LAK on r2SCAN geometries run on non-crystalline Ga-Zn oxide of metal composition Ga:Zn = 5:1, Ga atom (bonded to 4 O; 3.32 Å from the defect) at interstitial H (charge +1; as a hydroxyl; nearest metals Ga at 2.3 Å, Ga at 2.3 Å, Ga at 2.5 Å, Ga at 3.3 Å and Ga at 3.3 Å) (remark: such values missed their lab check; a learned potential made the glass) finished: C_Q (e²qQ/h) of ⁷¹Ga = 37.1 MHz
LAK on r2SCAN geometries run on non-crystalline Ga-Zn oxide of metal composition Ga:Zn = 1:1, Ga atom (bonded to 5 O; 3.63 Å from the defect) at interstitial H (charge -1; as H on metal; nearest metals Zn at 1.6 Å, Zn at 2.0 Å, Zn at 3.2 Å, Ga at 3.2 Å and Zn at 3.5 Å) (remark: such values missed their lab check; a learned potential made the glass; usually not the lowest form at this charge; the sign means little, as η is near 1) finished: C_Q (e²qQ/h) of ⁷¹Ga = -16.5 MHz
r2SCAN meta-GGA run on non-crystalline In-Ga oxide of metal composition In:Ga = 1:5, Ga atom (bonded to 5 O; to 4 O without the defect; 2.79 Å from the defect) at interstitial H (charge -1; as a hydroxyl; nearest metals Ga at 2.4 Å, Ga at 2.6 Å, Ga at 2.7 Å, Ga at 2.7 Å and Ga at 2.8 Å) (remark: such values missed their lab check; a learned potential made the glass; metals trap two of the electrons, and in HSE06 such forms are almost never as stable as charge +1) finished: C_Q (e²qQ/h) of ⁷¹Ga = -19.4 MHz, quadrupole asymmetry parameter η = 0.89
r2SCAN meta-GGA run on non-crystalline In-Ga oxide of metal composition In:Ga = 1:2, Ga atom (bonded to 4 O; 3.59 Å from the defect) at an O vacancy holding two H (charge 0; as two H on metals; the missing O was bonded to 2 In and 1 Ga; nearest metals Ga at 1.9 Å, Ga at 2.7 Å, In at 2.9 Å, Ga at 3.2 Å and In at 3.3 Å) (remark: such values missed their lab check; a learned potential made the glass; the sign means little, as η is near 1) finished: C_Q (e²qQ/h) of ⁷¹Ga = -23.4 MHz, quadrupole asymmetry parameter η = 0.92